Task: estimate the DFT (LDA) result for wz-GaN:Zn,Ta with 33.3% Zn and 16.7% Ta as percentages of all cation sites (fully relaxed Ga24Zn16Ta8N48 supercell, one special quasi-random structure) (remark: the same calculation in r2SCAN+rVV10 missed its lab check).
Answer: ε∞,⊥ 6.87 and out-of-plane optical dielectric constant (parallel to c) 7.32

Q: What does RPBE//rev-vdW-DF2 give for SiH3SiH2* → SiH3* + SiH2* on Ru(10-15) (remark: not checked against measurements; an adsorbate has partly split)?
A: The surface reaction energy ΔE, each adsorbate in its own cell is -0.58 eV.

Q: What does HSE06 on r²SCAN geometries give for a Ga atom (bonded to 4 O; 2.74 Å from the defect) at interstitial H (charge -1; as a hydroxyl; nearest metals Ga at 2.4 Å, In at 2.6 Å, In at 2.7 Å, Ga at 2.7 Å and Ga at 2.9 Å) in a-InGaZnO4 (low density, 5.53 g/cc) (remark: such values missed their lab check; a learned potential made the glass; metals trap two of the electrons, and in HSE06 such forms are almost never as stable as charge +1; the sign means little, as η is near 1)?
A: The NQCC C_Q for Ga-71 is 13.4 MHz.

Q: What does scalar-relativistic r²SCAN give for a single gas-phase pair of neutral Kr and Nb atoms (best candidate found for the electronic ground state)?
A: The energy separation of the two lowest-lying electronic configurations found at an internuclear distance of 1 Å is 0.13 eV, the energy separation of the two lowest-lying electronic configurations found at an internuclear distance of 1.1 Å is 0.53 eV, the energy separation of the two lowest-lying electronic configurations found at an internuclear distance of 1.2 Å is 0.46 eV, the energy separation of the two lowest-lying electronic configurations found at an internuclear distance of 1.3 Å is 0.18 eV, the energy separation of the two lowest-lying electronic configurations found at an internuclear distance of 1.4 Å is 0.18 eV and the energy separation of the two lowest-lying electronic configurations found at an internuclear distance of 1.5 Å is 0.02 eV.

Task: estimate the DFT-r2SCAN result for a Ga atom (bonded to 4 O; 3.18 Å from the defect) at an O vacancy holding two H (charge +2; as one H on metal and a hydroxyl; the missing O was bonded to 4 Zn; nearest metals Zn at 2.1 Å, Zn at 2.2 Å, Zn at 2.3 Å, Zn at 2.8 Å and Zn at 3.7 Å) in a-Ga-Zn-O (cation ratio Ga:Zn = 1:5) (remark: such values missed their lab check; a learned potential made the glass).
Answer: NQCC C_Q for Ga-71 8.8 MHz and electric field gradient asymmetry parameter 0.67

Task: estimate the r²SCAN ΔSCF result for an O atom (bonded to 3 Hf at 2.01 to 2.25 Å; 2.8 Å from the defect's centre; 3.0 Å into the monoclinic HfO2(010) from the electrode's outer plane) at a Ti vacancy (in the electrode's outer plane) in a stack of monoclinic HfO2(010) between TiN(001) electrodes (remark: atoms' shifts narrowly missed their lab check; one small model of the interface; the stack has a lower, rebuilt form).
Answer: change in the same atom's O 1s binding energy on introducing the defect -0.07 eV

Q: What does dielectric-dependent range-separated hybrid r²SCAN give for Rh_Pd point defect in a free-standing Cairo-pentagonal PdS2 monolayer (remark: a charge is only barely stable)?
A: The ground-state charge for electron chemical potential at midgap is 0.00 e, the q_max (stable charge states) is 1 e and the smallest stable q (signed) is -1 e.

Task: estimate the RPBE result for near-interfacial V_O in Si0.75Ge0.25(001)/SiO2/HfO2 (Si0.75Ge0.25 pseudomorphic to Si) (0.3 Å into the Si0.75Ge0.25 from interface 1, the upper (001) face of Si0.75Ge0.25 against SiO2, total charge 0, reaction: Si-Si + H2O → Si-OH + H-Si) (remark: one path at one site in one model; not checked against measurements).
Answer: activation energy of the forward reaction 3.08 eV, reverse reaction barrier 1.46 eV and energy change of the reaction (products minus reactants) 1.62 eV

Task: estimate the r²SCAN+rVV10 result for tricarbonyl(1,3-cyclohexadiene)ruthenium adsorbed on a full inhibitor layer of acetic acid (bound by AcOH + NH2* → C2H3O2* + NH3; 4.3 per nm²), less one molecule per cell, on a-Si3N4 surface bearing 4.3 NH2 groups and 4.3 NH groups per nm² (A = 1.16 nm² per cell) (remark: one patch of a glass that a learned potential made; the slab has a lower form).
Answer: shortest H–O distance between the molecule and an inhibitor (H in the molecule, O in the inhibitor) 2.44 angstrom, height of the precursor Ru atom above the topmost heavy atom of the undisturbed layer 0.9 angstrom and net Bader charge of the adsorbed molecule -0.01 e

Q: What does CCSD(T)//ωB97X-D3(BJ) give for the electron-attachment-induced fragmentation of vapor-phase CoOI into CoO⁻ and neutral I (remark: not checked against measurements; a ground state's spin is unsure)?
A: The 0 K thermochemical limit for the reaction is 1.20 eV.

Task: estimate the B3LYP-D4/C-PCM result for the aqueous oxidation of the Ge-Ge bond of GeH2(GeH3)-GeH3 (a cluster model of germanium) by HOCl (3 further explicit waters, etchant at 1 mol/L, one-step oxidation) (remark: this method missed its lab check; B3LYP-D4 and ωB97M-V disagree, so the saddle may be misplaced; ωB97M-V's barriers for Ge and SiGe are far above those from measured etch rates).
Answer: Gibbs free energy increase at 25 °C between the two points that define the ωB97M-V barrier 106.1 kJ mol⁻¹

Task: estimate the r²SCAN+rVV10 result for a free-standing rock-salt (Fm-3m) MgO(100) slab with 8 cation layers (2×2 supercell, 2 HCl adsorbed on each surface per 35 Å² cell) (remark: not checked against measurements; sensitive to the arrangement of H).
Answer: eff. coordination no., cation layer 1 from the higher-vacuum-level side 5.1, eff. coordination no., cation layer 2 from the higher-vacuum-level side 6.0, eff. coordination no., cation layer 3 from the higher-vacuum-level side 6.0, eff. coordination no., cation layer 4 from the higher-vacuum-level side 6.0, eff. coordination no., cation layer 5 from the higher-vacuum-level side 6.0 and eff. coordination no., cation layer 6 from the higher-vacuum-level side 6.0

Task: estimate the ωB97M-V without VV10//ωB97X-D3(BJ) result for gaseous Mo(PF3) (name: (trifluorophosphine)molybdenum) (remark: a ground state's spin is unsure).
Answer: dipole moment μ 4.93 D

Task: estimate the one-shot HSE06 on r²SCAN+rVV10 orbitals and geometries result for a free-standing (101) slab of tetragonal (P42/nmc) ZrO2 with 5 cation layers (Miller indices referred to a 3.6 × 3.6 × 5.2 Å cell, 3 NH3 adsorbed per 45 Å² surface cell on each side) (remark: not checked against measurements).
Answer: energy of the parent bulk crystal relative to the bulk monoclinic (P21/c) phase 96.6 meV per cation

Task: estimate the DFT-r2SCAN result for the cobalt silicide CoSi2 (space group Fm-3m) (fluorite-type structure, under a constant hydrostatic pressure of 4 GPa, in shear on (001) along [110], other stresses relaxed, stress and strain counted from the hydrostatic state) (remark: past the first instability in r2SCAN).
Answer: strain enthalpy at 14% shear strain 70.7 meV/atom

Q: What does optB88-vdW//rev-vdW-DF2 give for the reaction C2H2* → 2 CH* on Si-terminated Mo5Si3(110) (remark: the same calculation in rev-vdW-DF2 missed its lab check)?
A: The energy barrier for the surface reaction from the adsorbed initial state is 1.63 eV and the saddle-point energy with respect to the gaseous reactant is -1.02 eV.

Task: estimate the harmonic transition-state theory on RPBE//rev-vdW-DF2 result for HCN* dissociation into CH* and N* on the Si-terminated C49-TiSi2(021) surface (a < c < b).
Answer: log10 of the forward rate constant in s⁻¹ at 200 °C 5.8, log10 of the forward rate constant in s⁻¹ at 300 °C 7.1, log10 of the forward rate constant in s⁻¹ at 400 °C 8.0, common logarithm of the rate constant of the back reaction in s⁻¹ per site, at 300 °C and unit coverages -3.1 and log10 of the reactive uptake coefficient per gas-surface collision at T = 300 °C -0.8

Task: estimate the HSE06-D3(BJ)//r²SCAN+rVV10 result for the reaction SiCl2(g) → SiCl2* (addition to dangling bonds; one Si atom bonds to the bare site) at a bare C atom on otherwise H-covered (000-1) surface of 4H-SiC (C-H at a neighbouring site, 0.98 nm² periodic surface cell) (remark: not checked against measurements).
Answer: ΔE_rxn from the separated reactants to the product -2.82 eV

Task: estimate the ωB97M-V//ωB97X-D3(BJ) result for the Co(CO)3⁻ + CO dissociation channel of gas-phase Co(CO)4⁻ (remark: not checked against measurements; the double hybrid and the other functionals disagree).
Answer: D(0 K) 2.07 eV

Task: estimate the ωB97X-D3(BJ) result for gaseous RuCl3Br⁺ (doublet, cation of: bromotrichlororuthenium).
Answer: distance between the central Ru atom and a coordinating Cl atom 2.114 angstrom, Ru-Br internuclear distance 2.249 angstrom, smallest Br–Ru–Cl valence angle 107 °, max. bond angle Br-Ru-Cl 108 °, smallest Cl–Ru–Cl bond angle 108 ° and widest angle at ruthenium between two Ru–Cl bonds 113 °

Q: What does transition-state theory on RPBE with PBEsol's prefactor give for a single Al atom adsorbed at an A-type, square-microfaceted step of Pt(111) (remark: the same calculation in r2SCAN+rVV10 missed its lab check on barriers)?
A: The Γ_hop per path on the terrace at 25 °C is 7.2e+08 s⁻¹, the Γ_hop per path on the terrace at 100 °C is 4.2e+09 s⁻¹, the Γ_hop per path on the terrace at 250 °C is 3.1e+10 s⁻¹ and the Γ_hop per path on the terrace at 400 °C is 9.4e+10 s⁻¹.

Q: What does DFT-r2SCAN give for an O vacancy with 2 neighboring O replaced by 2 N, near the a-Al2O3/a-InGaZnO4 interface (within non-crystalline InGaZnO4, 0.2 Å from interface no. 1) (remark: one site in one model; one charge is only metastable; the defect moves or rebonds away from this site; includes a wider rearrangement of the stack; the same calculation in HSE06 missed its lab check)?
A: The Et − Ev (+3/+2), a-InGaZnO4 is 1.66 eV and the Et − Ev (+2/+1), a-InGaZnO4 is 1.69 eV.

Task: estimate the rev-vdW-DF2 result for the reaction Mo(CH2CHCH2)Cp(CO)2* → MoCp(CO)2* + CH2CHCH2* on Mo(110) precovered with 1.1 (Cp) per nm² (in-plane cell area 1.75 nm²) (remark: this method missed its lab check on clean surfaces' barriers; it may split as it lands; the saddle has no imaginary mode on a rigid slab).
Answer: energy barrier for the surface reaction from the adsorbed initial state 0.09 eV

Task: estimate the ωB97M-V/SMD//B3LYP-D4 result for aqueous Si-O bond rupture in the Si(NH2)(OH)2-OSiH3 cluster model of Si oxynitride with HF and H3O⁺ as co-reactants (3 extra explicit H2O, [preassociated etchant] = 1 M, associative mechanism) (remark: this method missed its lab check).
Answer: electronic energy of the reactant complex relative to the isolated reactants -89.6 kJ mol⁻¹, Eel(TS1, Si-F formation) − Eel(separated reactants) -79.9 kJ mol⁻¹, electronic energy change on forming the intermediate adduct from the isolated reactants -138.4 kJ mol⁻¹, electronic energy of TS2 (Si-O bond cleavage and H transfer) relative to the separated reactants -80.9 kJ mol⁻¹ and electronic energy of the product complex relative to the isolated reactants -123.2 kJ mol⁻¹